Calculated properties

CaPdZnSn₂ (space group I4̄m2); r2SCAN meta-GGA; 5p orbital population per Sn atom (occupied states): 3.4; tin 5p band centre (filled states only, Fermi level at zero): -2.77 eV
Sr₂Au₄In₂Al (space group I4/mmm); r2SCAN meta-GGA; 3p orbital population per Al atom (occupied states): 2.7; aluminum 3p band centre (filled states only, Fermi level at zero): -3.40 eV